First-principles data

Compound	Symmetry	Case	Method	Remark	Result
RuCp2 adsorbed on GaN(0001), with three F for every four top Ga atoms	-	coverage 0.95 per nm², intact	r²SCAN+rVV10	the slab has an unscreened polarization field; a bond of the surface opens	net Bader charge on the adsorbate 0.45 e; vacuum level shift on adsorption -1.47 eV
OH⁻-induced splitting of SiF3-OSiH3 (SiO2 model cluster) at its Si–O bond under aqueous conditions	-	4 further explicit waters, etchant at 1 mol/L, associative path	ωB97M-V/SMD//B3LYP-D4	this method missed its lab check; in ωB97M-V/SMD it lies below a neighboring minimum, so is no barrier from that side	Gibbs energy of the third transition state relative to the separated reactants (2 H transfers, 25 °C) -18.6 kJ/mol; Gibbs energy of the fourth transition state relative to the separated reactants (H transfer, 25 °C) -24.1 kJ/mol
InGaZnO4 (amorphous)	-	Ga atom (neighbours O at 1.86, 1.86, 1.89 and 2.19 Å; H at 1.74 Å; nearest metal Zn at 3.03 Å; 1.74 Å from the defect) at an O vacancy holding one H (charge 0; as H on metal; the missing O was bonded to 2 In and 1 Zn; nearest metals In at 2.0 Å, In at 2.0 Å, Zn at 2.2 Å, Ga at 2.9 Å and Ga at 3.0 Å)	HSE06 on r²SCAN geometries	a learned potential made the glass; it may ionize in a larger cell; this form is never the stable one in HSE06	net s spin on the atom (in its PAW sphere) 0.004 electrons; net p spin on the atom (in its PAW sphere) 0.010 electrons; net d spin on the atom (in its PAW sphere) 0.004 electrons
TiSi	Pnma	P migration by the interstitial mechanism, in the fastest direction, along [010], under 1 bar of P2, as if the solution stayed dilute and no compound formed	PBEsol + harmonic transition-state theory on rescaled r²SCAN geometries and vibrations	not checked against measurements	log10 of the permeability in atoms/(m s) (100 °C) -24.9; log10 of the permeability in atoms/(m s) (400 °C) -6.2; log10 of the permeability in atoms/(m s) (800 °C) 2.5
planar-constrained hexagonal h-ZnO with 4.17% of the cations replaced by Na and 4.17% by Y	-	stress-free, one quasi-random Zn44Na2Y2O48 cell	DFT-PBEsol	not checked against measurements	energy relative to the wurtzite phase 97.5 meV per formula unit
non-crystalline In–Ga–Zn oxide with [In]:[Ga]:[Zn] = 10:1:1	-	O atom (of a hydroxyl; neighbours In at 2.01 Å (which has 5 O), In at 2.16 Å (6 O), In at 2.49 Å (5 O); H at 1.043 Å; 1.04 Å from the defect) at interstitial H (charge +1; as a hydroxyl; nearest metals In at 2.5 Å, In at 2.6 Å, In at 2.6 Å, In at 2.7 Å and In at 3.2 Å)	r²SCAN ΔSCF	a learned potential made the glass; without the cell's charged background, about 0.2 eV higher per unit of positive charge	core-level O 1s binding-energy shift (relative to its element's mean in the defect-free film) 1.29 eV
p(2×2)-O/Ir(111) (0.25 ML, fcc hollow)	-	Br atom (bonded to 3 Ir of the surface; Br-surface Ir 2.60 to 2.62 Å) of reacted SiBr4 (split into Br2Si (on Ir and O) and 2 × Br (on Ir)), coverage 0.98 per nm²	RPBE ΔSCF on r²SCAN+rVV10 geometries	not checked against measurements; other products may be lower	core-level Br 3d5/2 binding-energy shift (relative to Br bonded to Si in gaseous SiBr4, after adding the adsorbate-free surface's work function) -1.84 eV
non-crystalline In–Ga–Zn oxide with [In]:[Ga]:[Zn] = 2:1:1	-	O atom (bonded to 3 In and 1 Ga; 3.12 Å from the defect) at two interstitial H from a split H2 (charge 0; as one H on metal and a hydroxyl; the metals nearest to either H are In at 1.7 Å, Zn at 2.5 Å, Ga at 2.6 Å, In at 2.6 Å and Ga at 3.0 Å)	HSE06 on r²SCAN geometries	such values missed their lab check; a learned potential made the glass; the structure isn't a minimum in HSE06	quadrupole coupling C_Q of ¹⁷O 3.18 MHz
wurtzite AlN	P63mc	defect pair of Hf at the Al position and S at the N position (Hf_Al–S_N), charge 0, spin 1, about C3v symmetry, nucleus: Al with 4 N at 1.86 to 1.96 Å, 2.78 Å from the atom with the most spin, mean of 3 alike	DFT-HSE06	the isotropic part lacks core polarization	isotropic ²⁷Al hyperfine coupling a 4.60 MHz; axial ²⁷Al hyperfine coupling b (A∥ = a + 2b) 0.44 MHz
hydroxylated (111) surface of bixbyite-type In2O3, bearing 3.4 bridging OH groups per square nanometre	-	reaction O-SnCl3* + H2O → O-SnCl2(OH)* + HCl (co-reactant's ligand exchange; following O-H* + SnCl4 → O-SnCl3* + HCl; the grafted Sn is bonded to one O and one OH of the surface), 1.78 nm² cell	rev-vdW-DF2//r²SCAN+rVV10	r2SCAN+rVV10 missed its lab check on barriers; no saddle was found; the barrier may be largely the molecule's release from another site	activation barrier (from the adsorbed state) 1.46 eV
Hf/N-terminated HfN(100) with adsorbed Hf(HF)NF2	-	-	r²SCAN+rVV10//rev-vdW-DF2	the same calculation in rev-vdW-DF2 missed its lab check	formation energy (against Hf(s), HF(g), NH3(g) and H2(g)) -6.61 eV
α-quartz SiO2	P3221	C on Si's site next to a vacancy of O, net spin 0 μB at charge +2 and 1 μB at charge +1, in a metastable form at charge +1	DD-r²SCAN	one charge is never the lowest (negative U); an unsure charge correction; such values missed their lab check	vertical emission energy if radiative (electron capture at charge +2) 2.36 eV; vertical photoionization energy (electron release from charge +1) 7.44 eV; vertical emission energy if radiative (hole capture at charge +1) 3.14 eV; vertical photoionization energy (hole release from charge +2) 8.22 eV
InF3(01-12) surface	-	ligand transfer F* + AlCl(CH3)2 → Cl* + AlF(CH3)2, which hands Cl to a top In atom (originally bonded to 6 F; already with 1 Cl in place of as many F), 1.17 nm² cell	RPBE//r²SCAN+rVV10	not checked against measurements; other bonds change too	reaction energy (from the separated reactants to the separated products) -0.04 eV; reaction energy (from the separated reactants to the adsorbed products, before desorption) -1.34 eV; desorption energy of the gaseous product 1.30 eV
surface reaction BHN(C(CH3)(NCH3))(CH3)(ads) → Me-amd(ads) + BH(ads) on Co(0001)	-	Me-amd: N,N'-dimethylacetamidinate	RPBE//rev-vdW-DF2	not checked against measurements	reaction energy (each species adsorbed separately) 0.21 eV
amorphous Ga-Zn mixed oxide with a molar Ga-to-Zn ratio of 1:1	-	Ga atom (with a share of the trapped electrons; neighbours O at 1.85, 1.97 and 2.00 Å; nearest metal Zn at 2.40 Å; 1.68 Å from the defect) at an O vacancy (charge 0; the missing O was bonded to 2 Ga and 1 Zn; nearest metals Zn at 1.4 Å, Ga at 1.7 Å, Ga at 3.0 Å, Ga at 3.1 Å and Ga at 3.4 Å)	DFT-r2SCAN	such values missed their lab check; a learned potential made the glass	quadrupole coupling C_Q of ⁷¹Ga -29.7 MHz; field-gradient asymmetry η 0.46
NbB2	P6/mmm	O interstitial (O_i), most stable site, O next to 2 B, O taken from H2O with release of H2	RPBE on rescaled r²SCAN geometries	not checked against measurements; the real crystal is probably full of vacancies, unlike this ideal one	solution energy (without zero-point energy) 4.51 eV; solution energy (with zero-point energy from r2SCAN) 4.34 eV
formation of acac* and Si(CH3)2* from Si(CH3)2(OC(CH3)(CHC(CH3)(O)))* on the (111) surface of copper	-	acac: acetylacetonate	rev-vdW-DF2	not checked against measurements	reaction energy (each species adsorbed separately) 0.76 eV
reaction Si3H8* → SiH3SiH2* + SiH3* on Si-terminated IrSi(011) (axes b < a < c) precovered with 7.6 Si per nm²	-	1.57 nm² cell	harmonic transition-state theory on rev-vdW-DF2	this method missed its lab check on clean surfaces' barriers	log10 of the forward rate constant in s⁻¹ (200 °C) 5.3; log10 of the forward rate constant in s⁻¹ (300 °C) 6.5; log10 of the forward rate constant in s⁻¹ (400 °C) 7.3; log10 of the backward rate constant in s⁻¹ (300 °C, per site at unit coverages) -2.5; log10 of the reaction probability per collision from the gas (300 °C) -5.3
bare β-Si3N4(0001)	-	surface Si atom (bonded to 3 N, and to C of the adsorbate; 0.2 Å below the adsorbate-free surface's top heavy atom; one of 2 alike) beside reacted Pt(MeCp)Me3 (split into C9H15Pt (on N and Si) and H (on N)), coverage 0.67 per nm²	r²SCAN on r²SCAN+rVV10 geometries	the surface is metastable, as it has a lower form; other products may be lower	Bader charge of Si (ground state) 3.01 e; Bader charge of Si (with the core hole, counting its charge) 2.74 e; range of the initial-state Si 2p3/2 shifts over the like atoms (highest less lowest) 0.19 eV
non-crystalline In–Ga–Zn oxide with [In]:[Ga]:[Zn] = 2:2:1	-	O atom (of a hydroxyl; neighbours Ga at 1.88 Å (which has 4 O), Ga at 1.96 Å (4 O); H at 0.991 Å; 0.99 Å from the defect) at interstitial H (charge +1; as a hydroxyl; nearest metals Ga at 2.4 Å, Ga at 2.4 Å, In at 2.9 Å, In at 3.1 Å and Ga at 3.1 Å), 1 eV broadening, energy scale calibrated to ZnO's measured peak	r²SCAN with a full core hole	not checked against measurements; a learned potential made the glass	peak cross-section of the O K-edge absorption (1st of 2 peaks) 1.36 Mb; peak cross-section of the O K-edge absorption (2nd of 2 peaks) 1.28 Mb
bilayer-stepped 4H-SiC(0001), otherwise H-saturated	-	reaction CH3* + H* → CH2* + H2(g) (elimination from an adsorbed fragment; the group's H leaves with the other site's H) at two neighbouring atoms of a step's edge (C-CH3 and C-H), 2.62 nm² cell	RPBE//r²SCAN+rVV10	not checked against measurements; a lower path may exist; the saddle may be that of another motion	activation barrier 3.89 eV; reverse barrier (from the adsorbed products) 0.37 eV
the aqueous cleavage of the Cd-Te bond of Cd(OH)(H2O)2-TeH (a cluster model of CdTe) by HBr	-	3 further explicit waters, etchant at 1 mol/L, its parts already together, a path on which the metal first binds the new group	r²SCAN-D4/SMD//B3LYP-D4	this method missed its lab check; a structure keeps a stray imaginary mode; includes the metal's uptake of water; the metal may hold too few waters	Gibbs energy of the reactant complex relative to the separated reactants (25 °C) -69.0 kJ/mol; Gibbs energy of the first transition state relative to the separated reactants (Cd-Br forms, 25 °C) -56.9 kJ/mol; Gibbs energy of the intermediate relative to the separated reactants (with the bond whole and a new group other than water on the metal, 25 °C) -86.3 kJ/mol; Gibbs energy of the second transition state relative to the separated reactants (Cd-O forms and Cd-Te breaks, 25 °C) -32.9 kJ/mol; Gibbs energy of the product complex relative to the separated reactants (25 °C) -41.1 kJ/mol
Ta	Im-3m	Zn on Ta's site at the 1/2⟨111⟩ screw dislocation, Burgers vector 1/2⟨111⟩, line along ⟨111⟩, one defect per 8.5 Å of line	RPBE on PBEsol geometries	the same calculation in r2SCAN missed its lab check	binding energy to the dislocation (positive if they attract) 0.28 eV
gas-phase formation of B(CH2CH3)2(CH3) and Zn(C2H5)(CH3) from B(CH2CH3)(CH3)2 and Zn(C2H5)2 via ligand exchange	-	-	PBE0-D3(BJ)//ωB97X-D3(BJ)	not checked against measurements	reaction enthalpy at 298 K -11.3 kJ/mol